First-principles data

compound  space group  functional  result
cubic NbMnRuZn  F-43m, cubic  r²SCAN  4d-projected local density of states at the Fermi level per eV per niobium atom 0.81; 3d-projected local density of states at the Fermi level per eV per manganese atom 0.74; 4d-projected local density of states at the Fermi level per eV per ruthenium atom 0.53; 3d-projected local density of states at the Fermi level per eV per zinc atom 0.011
monoclinic Ba6AsTe2Cl3  C2/m, monoclinic  r2SCAN+rVV10  5d-projected local density of states at the Fermi level per eV per barium atom 0.65; 4s-projected local density of states at the Fermi level per eV per arsenic atom 0.001; 4p-projected local density of states at the Fermi level per eV per arsenic atom 0.052; 5s-projected local density of states at the Fermi level per eV per tellurium atom 0.001; 5p-projected local density of states at the Fermi level per eV per tellurium atom 0.034; 3p-projected local density of states at the Fermi level per eV per chlorine atom 0.024